Computed values

Within BLYP, a neutral Al antisite on the Nb site (Al_Nb) (11-fold site) in intermetallic AlNb2 in No. 194 (simulation box of 36 atoms) is found to have a DOS within ~0.4 eV of EF of 0.693 states/eV per atom.